First-principles data

When LaY3Hf2Ta2N10 in Pm is calculated with TASK, the calculated TASK lowest direct band gap minus fundamental band gap is 0.25 eV.
When La2AlRhO6 in R-3 is calculated with TASK, the calculated TASK lowest direct band gap minus fundamental band gap is 0.00 eV.
We ran TASK on Be2Sc2Al4O11 in C2/c and found that its calculated TASK lowest direct band gap minus fundamental band gap is 0.05 eV.
We ran TASK on Y2VO4(PO4) in I-4m2 and found that its calculated TASK lowest direct band gap minus fundamental band gap is 0.00 eV.